Simulation summary

HSE06 gives monoclinic Al2Si2S5O (space group Cm, No. 8) a Debye temperature Θ_D from the average sound velocity of 555.7 K.
PBEsol gives Sc3Rh (space group Pnma) a Debye temperature Θ_D from the average sound velocity of 278.2 K.
HSE06 gives orthorhombic ScPt2Si (scandium platinum silicide) (space group Cmcm, No. 63) a Debye temperature Θ_D from the average sound velocity of 349.1 K.
PBEsol gives rhombohedral Ba-Sr-Pd-Al compound BaSrPdAl (space group R3m, No. 160) a Debye temperature Θ_D from the average sound velocity of 101.0 K.
r²SCAN gives CsRbPdH4 (space group P-4n2) a Debye temperature Θ_D from the average sound velocity of 146.8 K.
PBEsol predicts that cubic Ta-Mn-Fe compound Ta2MnFe (space group Fm-3m, No. 225) has a Debye temperature Θ_D from the average sound velocity of 356.2 K.
HSE06 gives orthorhombic Ca3MgF8 (calcium magnesium fluoride) (space group Immm, No. 71) a Debye temperature Θ_D from the average sound velocity of 419.2 K.
SevenNet-l3i5 (machine-learned potential) gives Pt3SO3 (space group R-3c) a Debye temperature Θ_D from the average sound velocity of 211.0 K.
PET-OMat-S (machine-learned potential) gives Ba2SrCaBi2 (space group P-4m2) a Debye temperature Θ_D from the average sound velocity of 144.2 K.
r²SCAN predicts that monoclinic MgCdZn4S6 (magnesium cadmium zinc sulfide) (space group Cm, No. 8) has a Debye temperature Θ_D from the average sound velocity of 327.9 K.
r²SCAN gives orthorhombic MgHfSb (magnesium hafnium antimonide) (space group Fmmm, No. 69) a Debye temperature Θ_D from the average sound velocity of 269.2 K.
PET-OMat-S (machine-learned potential) predicts that monoclinic Ag-Au-Cu compound Ag4Au5Cu (space group P2/m, No. 10) has a Debye temperature Θ_D from the average sound velocity of 159.4 K.
PBEsol gives orthorhombic Lu-Au compound LuAu3 (space group Pmmn, No. 59) a Debye temperature Θ_D from the average sound velocity of 193.0 K.
r²SCAN predicts that orthorhombic Na2NiSe2 (sodium nickel selenide) (space group Cmc2_1, No. 36) has a Debye temperature Θ_D from the average sound velocity of 243.1 K.
PBEsol predicts that Fe2AlSi (space group P4/mmm) has a Debye temperature Θ_D from the average sound velocity of 693.8 K.
PBEsol predicts that Hf5ZrRu6 (space group Cmmm) has a Debye temperature Θ_D from the average sound velocity of 358.6 K.
PET-OMat-S (machine-learned potential) predicts that orthorhombic TaNb5Se24I2 (space group Cccm, No. 66) has a Debye temperature Θ_D from the average sound velocity of 128.7 K.
PBEsol predicts that Pb4CdS5 (space group I4) has a Debye temperature Θ_D from the average sound velocity of 216.9 K.
PBEsol gives tetragonal V-Ga compound VGa3 (space group I4/mmm, No. 139) a Debye temperature Θ_D from the average sound velocity of 468.4 K.
PET-MAD-S 1.6 (machine-learned potential) predicts that monoclinic Sn2Si5 (tin silicide) (space group C2/m, No. 12) has a Debye temperature Θ_D from the average sound velocity of 380.9 K.
r²SCAN predicts that orthorhombic Bi2S2Se (space group Immm, No. 71) has a Debye temperature Θ_D from the average sound velocity of 148.3 K.
PBEsol gives orthorhombic Pd-Ag compound Pd3Ag4 (space group Immm, No. 71) a Debye temperature Θ_D from the average sound velocity of 279.5 K.
PBEsol gives BaVSn2F8 (space group P-1) a Debye temperature Θ_D from the average sound velocity of 243.6 K.
HSE06 predicts that Ba2CaLaTe4 (space group P2/m) has a Debye temperature Θ_D from the average sound velocity of 200.5 K.
PET-MAD-S 1.6 (machine-learned potential) predicts that orthorhombic CuSbSF2 (space group Cmcm, No. 63) has a Debye temperature Θ_D from the average sound velocity of 207.2 K.
PBEsol gives SrRhZn (space group Pnma) a Debye temperature Θ_D from the average sound velocity of 249.6 K.
r²SCAN predicts that orthorhombic Ru-Bi-Pb compound RuBiPb (space group Fdd2, No. 43) has a Debye temperature Θ_D from the average sound velocity of 202.8 K.
PBEsol predicts that monoclinic TaNbO5 (tantalum niobium oxide) (space group Cm, No. 8) has a Debye temperature Θ_D from the average sound velocity of 286.2 K.
PBEsol gives monoclinic Y2Nb2C3 (yttrium niobium carbide) (space group C2/m, No. 12) a Debye temperature Θ_D from the average sound velocity of 553.6 K.
PBEsol gives orthorhombic Ti-Ta-W compound TiTa6W5 (space group Immm, No. 71) a Debye temperature Θ_D from the average sound velocity of 291.1 K.
PBEsol gives monoclinic Ca2ScBiO6 (calcium scandium bismuth oxide) (space group P2_1/c, No. 14) a Debye temperature Θ_D from the average sound velocity of 522.6 K.
PBEsol predicts that rhombohedral In5NAs3Sb (space group R3m, No. 160) has a Debye temperature Θ_D from the average sound velocity of 214.6 K.